First-principles data

aluminum adatom on AlCl-precovered rhodium (111) (9.9 × 10¹⁴ AlCl per cm²), 1.01 nm² cell / rev-vdW-DF2 (remark: the layer rearranges into a higher form than its reference, and a lower one may exist) / q$_{Bader}$(ads) 1.94 e / work-function difference between the surface with and without the adsorbate -0.18 eV / upper end of the adsorbate's harmonic vibrational spectrum 370 cm⁻¹
NH2NH adsorbed on Ru(0001) precovered with 1.9 chd per nm², 1.59 nm² cell, chd: 1,3-cyclohexadiene / rev-vdW-DF2 / q$_{Bader}$(ads) -0.33 e / work-function difference between the surface with and without the adsorbate -0.26 eV / upper end of the adsorbate's harmonic vibrational spectrum 3335 cm⁻¹
AlMe3 adsorbed on β-Si3N4(0001) with 6.0 Cl and 6.0 NH per nm², coverage 0.67 per nm², intact / r2SCAN+rVV10 (remark: at best metastable, as a reacted form is lower in r2SCAN+rVV10) / total Bader charge summed over the adsorbate atoms, net of nuclear charge 0.01 e / adsorbate-induced shift of the vacuum level 0.19 eV
WH2(cyclo[CCHCHCHCH])Cp adsorbed on W(110) / rev-vdW-DF2 / q$_{Bader}$(ads) -1.17 e / work-function difference between the surface with and without the adsorbate, one adsorbate per 1.78 nm² -0.85 eV / upper end of the adsorbate's harmonic vibrational spectrum 3162 cm⁻¹
surface-bound NH$_2$ on silicon-terminated C54-TiSi$_2$(111) / rev-vdW-DF2 / q$_{Bader}$(ads) -0.73 e / work-function difference between the surface with and without the adsorbate, one adsorbate per 1.36 nm² -0.38 eV / upper end of the adsorbate's harmonic vibrational spectrum 3453 cm⁻¹
NH$_2$N/Mo(110) / rev-vdW-DF2 / q$_{Bader}$(ads) -0.82 e / work-function difference between the surface with and without the adsorbate, one adsorbate per 1.12 nm² -0.62 eV / upper end of the adsorbate's harmonic vibrational spectrum 3405 cm⁻¹
hexafluoroacetylacetone (enol) adsorbed on α-quartz SiO2(0001) with 9.7 geminal silanols per nm², coverage 0.70 per nm², intact / r2SCAN+rVV10 / total Bader charge summed over the adsorbate atoms, net of nuclear charge -0.01 e / adsorbate-induced shift of the vacuum level -0.26 eV
iPr-amd adsorbed on Co/Si-terminated CoSi(100), iPr-amd: N,N'-diisopropylacetamidinate / rev-vdW-DF2 / q$_{Bader}$(ads) -0.67 e / work-function difference between the surface with and without the adsorbate, one adsorbate per 1.56 nm² -0.84 eV / upper end of the adsorbate's harmonic vibrational spectrum 3117 cm⁻¹
MoCl$_5$ on the Si(100)-(2×1):Cl surface, one Cl on every dimer atom, coverage 0.85 per nm², intact / r2SCAN+rVV10 / total Bader charge summed over the adsorbate atoms, net of nuclear charge -0.01 e / adsorbate-induced shift of the vacuum level 0.19 eV / absolute value of the Hirshfeld magnetic moment on the adsorbate 1.00 Bohr magnetons
hexafluorobutadiene adsorbed on Si0.5Ge0.5(100)-(2×1), with one H on each dimer atom, coverage 0.82 per nm², intact / r2SCAN+rVV10 (remark: one random arrangement of the alloy; at best metastable, as a reacted form is lower in r2SCAN+rVV10) / total Bader charge summed over the adsorbate atoms, net of nuclear charge -0.05 e / adsorbate-induced shift of the vacuum level -0.17 eV
NEt3 adsorbed on hydroxylated monoclinic HfO2(-111), with 2.3 terminal OH and 2.3 bridging OH per nm², coverage 0.76 per nm², intact / r2SCAN+rVV10 / total Bader charge summed over the adsorbate atoms, net of nuclear charge 0.06 e / adsorbate-induced shift of the vacuum level -0.65 eV
CoCp2 adsorbed on hydroxylated rutile SnO2(110), with 4.7 terminal OH and 4.7 bridging OH per nm², coverage 0.78 per nm², intact / r2SCAN+rVV10 (remark: a self-trapped state could be lower; the gap nearly closes, so it's sensitive to the cell and method) / total Bader charge summed over the adsorbate atoms, net of nuclear charge 0.90 e / adsorbate-induced shift of the vacuum level -3.03 eV / absolute value of the Hirshfeld magnetic moment on the adsorbate 0.01 Bohr magnetons
Cp adsorbed on Al/Ni-terminated NiAl(110) precovered with 6.4 Al(CH3) per nm², 0.94 nm² cell / rev-vdW-DF2 / q$_{Bader}$(ads) -0.15 e / work-function difference between the surface with and without the adsorbate 0.78 eV / upper end of the adsorbate's harmonic vibrational spectrum 3144 cm⁻¹
SiMe3(OH) adsorbed on fluorinated α-Al2O3(0001), with 15.3 bridging F per nm², coverage 0.73 per nm², intact / r2SCAN+rVV10 / total Bader charge summed over the adsorbate atoms, net of nuclear charge 0.02 e / adsorbate-induced shift of the vacuum level -0.27 eV
adsorbed cyclo[C(CH$_2$CH$_3$)(SiI)CHCHCHCH] on the Ru/Si-terminated CsCl-type RuSi(110) surface / rev-vdW-DF2 / q$_{Bader}$(ads) -0.07 e / work-function difference between the surface with and without the adsorbate, one adsorbate per 0.97 nm² -0.65 eV / upper end of the adsorbate's harmonic vibrational spectrum 3088 cm⁻¹
MgCp2 adsorbed on θ-TaN(0001), with a full layer of NH in the places of the next N, coverage 1.12 per nm², intact / r2SCAN+rVV10 (remark: an idealized termination) / total Bader charge summed over the adsorbate atoms, net of nuclear charge 0.00 e / ΔΦ$_{ads}$ 0.04 eV
SiMe3F adsorbed on bare NiSi(010), in the setting Pnma, whose b is the shortest axis, coverage 0.89 per nm², intact / r2SCAN+rVV10 (remark: the thin slab distorts; the surface is metastable, as it has a lower form; at best metastable, as a reacted form is lower in r2SCAN+rVV10) / total Bader charge summed over the adsorbate atoms, net of nuclear charge -0.04 e / ΔΦ$_{ads}$ -0.81 eV
SiClCH3 adsorbed on Si-terminated NbSi2(10-12) / rev-vdW-DF2 / q$_{Bader}$(ads) -0.04 e / work-function difference between the surface with and without the adsorbate, one adsorbate per 1.53 nm² -0.22 eV / upper end of the adsorbate's harmonic vibrational spectrum 3035 cm⁻¹
SiPh(OMe)3 adsorbed on hydroxylated anatase TiO2(001), with 4.7 terminal OH per nm², coverage 0.39 per nm², intact / r2SCAN+rVV10 (remark: the real surface's reconstruction is left out) / total Bader charge summed over the adsorbate atoms, net of nuclear charge 0.26 e / adsorbate-induced shift of the vacuum level -0.46 eV
N(CH$_3$)$_2$ adsorbed on the Al/Sc-terminated Al$_3$Sc(111) surface / rev-vdW-DF2 / q$_{Bader}$(ads) -0.86 e / work-function difference between the surface with and without the adsorbate, one adsorbate per 1.16 nm² -0.42 eV / upper end of the adsorbate's harmonic vibrational spectrum 2959 cm⁻¹
SiCl2N(CH3)2 adsorbed on Si-terminated ZrSi2(021) (axes c < a < b) / rev-vdW-DF2 / q$_{Bader}$(ads) -0.29 e / work-function difference between the surface with and without the adsorbate, one adsorbate per 0.92 nm² -0.48 eV / upper end of the adsorbate's harmonic vibrational spectrum 3035 cm⁻¹
SiC adsorbed on Si-terminated PtSi(011) (axes b < a < c) / rev-vdW-DF2 / q$_{Bader}$(ads) -0.65 e / work-function difference between the surface with and without the adsorbate, one adsorbate per 1.58 nm² -0.09 eV / upper end of the adsorbate's harmonic vibrational spectrum 770 cm⁻¹
SiIN(CH$_3$)$_2$ adspecies on the Si termination of tetragonal WSi$_2$(112) / rev-vdW-DF2 (remark: some starts fell apart, so it may be short-lived) / q$_{Bader}$(ads) -0.34 e / work-function difference between the surface with and without the adsorbate, one adsorbate per 1.24 nm² -0.65 eV / upper end of the adsorbate's harmonic vibrational spectrum 3028 cm⁻¹
SF$_4$ on a suspended single layer of MoS$_2$, coverage 0.72 per nm², intact / r2SCAN+rVV10 / total Bader charge summed over the adsorbate atoms, net of nuclear charge -0.04 e / adsorbate-induced shift of the vacuum level 0.17 eV